Simulation summary

formula & symmetry & system & functional & remark & result & lab value \\
\hline
calcium acetylide-III & - & - & HSE06 & - & calculated minimum direct band gap 4.149 eV & - \\
C4H16Cl6N2Pt & Immm & at 4 GPa & rVV10 & - & calculated minimum direct band gap 1.760 eV & - \\
Cs4CdIn2Cl12 & R-3m & on the lattice of Cs4CdBi2Cl12 & HSE06 & - & calculated minimum direct band gap 3.077 eV & - \\
NbO2 & I41/a & - & HSE06 & - & calculated minimum direct band gap 1.588 eV & - \\
C16H6Cl2N4 & P21/c & at 4 GPa & HSE06+D3(BJ) & - & calculated minimum direct band gap 2.143 eV; directional harmonic mean hole mass ⟨1/mh*⟩⁻¹ 1.992 mₑ & - \\
In5As3S3 & Pmm2 & - & mBJ & - & calculated minimum direct band gap 1.195 eV & - \\
SrMgZnF6 & P312 & +1% biaxial strain in the (0001) plane, other dimensions held & HSE06 & - & calculated minimum direct band gap 7.743 eV; total energy per atom referenced to zero strain 1.009 meV/atom; average in-plane stress (tensile positive) 1.715 GPa & - \\
CsKMg2BiSb & Aem2 & on the lattice of RbKMg2BiSb & PBEsol & - & calculated minimum direct band gap 0.960 eV & - \\
Pb5ZnS3Te3 & P3m1 & on the lattice of Pb5CdS3Te3 & GW (G0W0@r2SCAN) & - & calculated minimum direct band gap 1.228 eV; median optical transition energy 2.975 eV & - \\
BaSrAg2Sb2 & P-3m1 & - & HSEsol & - & calculated minimum direct band gap 0.889 eV & - \\
Ge2Sn2S3Te & Cm & - & HSE06 & - & calculated minimum direct band gap 0.431 eV & - \\
α-cristobalite germanium oxide & - & - & LDA & - & calculated minimum direct band gap 3.634 eV & GeO2 (rutile, P42/mnm): optical gap 5.35 eV (direct-allowed transition) \\
KBrI6 & C2/m & - & B1WC & - & calculated minimum direct band gap 2.173 eV & - \\
C4H6AuF6N2P & Pa-3 & - & HLE16 & - & calculated minimum direct band gap 5.300 eV & - \\
ZnInGaSe3Te & P1 & +1.2% uniaxial strain along [100] & revM06 & - & calculated minimum direct band gap 3.424 eV & - \\
Al4SiO8 & C2/m & - & r2SCAN & - & calculated minimum direct band gap 5.594 eV & Al4SiO8 (mullite, Pbam): band gap 7.7 eV (single crystal, 2:1-mullite) \\
SnSiO4 & Cmmm & - & B1WC & - & calculated minimum direct band gap 3.956 eV & - \\
C6H10S2 & P21/c & +1.5% biaxial strain in the (001) plane & HSE06+D3 & - & calculated minimum direct band gap 4.805 eV; directional harmonic mean hole mass ⟨1/mh*⟩⁻¹ 1.587 mₑ & - \\
KGaTe2 & I-42d & on the lattice of AgGaTe2 & r2SCAN & - & calculated minimum direct band gap 2.301 eV & - \\
MgHg2Zn2Se5 & C2221 & - & HSE06 & - & calculated minimum direct band gap 1.171 eV & - \\
tetragonal silver indium diselenide & - & +2.4% uniaxial strain along [001], other dimensions held & HSE06 & - & calculated minimum direct band gap 0.970 eV; median optical transition energy 5.343 eV; total energy per atom referenced to zero strain 2.992 meV/atom; uniaxial stress (tension positive) 1.406 GPa & unstrained AgInSe2 (chalcopyrite, I-42d): band gap 1.24 eV (300 K) \\
C3S8 & P-1 & at 3 GPa & HISS & - & calculated minimum direct band gap 2.798 eV & - \\
Cu2GeO3 & Cm & - & HSE12 & doubtful & calculated minimum direct band gap 0.752 eV & - \\
C14H18Br2N2Pd & P-1 & at 4 GPa & HSE06+D3(BJ) & - & calculated minimum direct band gap 3.911 eV & - \\
C14H14Cl2N2OZn & P-1 & at 2 GPa & LDA & - & calculated minimum direct band gap 1.753 eV & - \\
CsAlTe2 & Immm & - & DSH & - & calculated minimum direct band gap 3.620 eV & - \\
Hf3TiSe8 & R-3m & on the lattice of Hf3ZrSe8 & HSE06+D3(BJ) & - & calculated minimum direct band gap 0.937 eV; median optical transition energy 3.720 eV & - \\
wurtzite-derived zinc silicon nitride & - & +3.6% shear strain between [100] and [010] & LDA & - & calculated minimum direct band gap 3.627 eV & - \\
AgAlGeS4 & I-4 & +2% uniaxial strain along [001], other dimensions held & SCAN0 & - & calculated minimum direct band gap 4.259 eV; median optical transition energy 7.840 eV & - \\
Li4SiGeS6 & Cm & - & HSE06 & - & calculated minimum direct band gap 2.416 eV & - \\
Sb4As2TeS3 & Cm & -0.8% uniaxial strain along [010] & HSE06+D3 & - & calculated minimum direct band gap 0.604 eV; total energy per atom referenced to zero strain 0.398 meV/atom; uniaxial stress (tension positive) -0.594 GPa & - \\
InAl5P3Sb3 & P3m1 & -0.8% biaxial strain in the (0001) plane & HSE06 & - & calculated minimum direct band gap 0.292 eV & - \\